CaMgCr4O8 (F-43m) / GGA-PBE (remark: not the ground state) / magnetic moment per atom: 0.86 μB per atom
trigonal CdMg₂O₄Zn (P3m1), (112̄0) surface, 5.1 Å thin film / PBEsol+D3 / calculated Eg (direct): 1.584 eV
tetragonal Ag₂Y (I4/mmm), (100) surface, 3.6 Å thin film / DFT-LDA / density of states within about 0.2 eV of the Fermi energy: 0.879 states/eV per atom
anti-Ruddlesden-Popper OSb₂Sr₄, (100) surface, 7.4 Å thin film / MACE-MPA-0 (machine-learned potential) / surface energy σ: 0.66 J/m2
L10 FePt (P4/mmm), (110) surface, 7.6 Å film / GGA-PBE / electron work function: 4.96 eV
hexagonal HSeY (P6̄m2), Se-site Sb (Sb(Se)), substituted fraction x = 1/8 / HSE / calculated widest band gap in the vicinity of the Fermi level: 1.951 eV / calculated occupied-unoccupied gap: 0.000 eV / total spin moment ms of the cell: 0.987 Bohr magnetons / maximum site-projected spin moment: 0.290 Bohr magnetons
orthorhombic MoW₃ (Immm), (010) surface, 4.5 Å thin film / GGA-PBE / density of states within about 0.2 eV of the Fermi energy: 0.909 states/eV per atom
monoclinic MoS₂Se₂W (Cm), sheet, layer count 1 / PBE+D3(BJ) / formation energy: -0.71 eV atom⁻¹
ZnSnBr6 (R3), sheet, 2 layers / HSE06@PBE / calculated bandgap energy: 3.00 eV
InGaAsP (Pmm2), neutral P vacancy (next to 4 Ga), 24-atom cell / optB86b-vdW / calculated occupied-unoccupied gap: 0.000 eV
zinc-blende cobalt mononitride, (110) surface, 7.5 Å thin film / vdW-DF-cx / electron work function: 5.16 eV
zinc-blende ZnS (F4̄3m), neutral interstitial O atom (Oᵢ), 32 atoms/cell / GGA-PBEsol / greatest distance moved by any host atom: 0.602 Å